Computed values

MnWSb2 (space group P-3m1), on the lattice of VWSb2 | PBE | density of states at the Fermi level 0.798 states/eV per atom | maximum local spin moment 3.092 μB